Simulation summary

1. NaMgAu (space group Pnma, No. 62): DFT (r2SCAN) spin polarisation of the current, negative for the minority spin 0.00 %, lowest plasma frequency of any direction 4.99 eV, highest plasma frequency of any direction 5.12 eV, resistivity times mean free path 16.7 10⁻¹⁶ Ω m², resistivity times mean free path, along the best axis 15.4 10⁻¹⁶ Ω m², resistivity times mean free path, along the worst axis 17.7 10⁻¹⁶ Ω m²
2. LiHfS2 (space group R3m, No. 160): r²SCAN+rVV10 spin polarisation of the current, negative for the minority spin 0.00 %, root-mean-square Fermi velocity 6.31 10⁵ m/s, lowest plasma frequency of any direction 1.18 eV, resistivity times mean free path 17.0 10⁻¹⁶ Ω m², resistivity times mean free path, along the best axis 11.7 10⁻¹⁶ Ω m², resistivity times mean free path, along the worst axis 188.0 10⁻¹⁶ Ω m²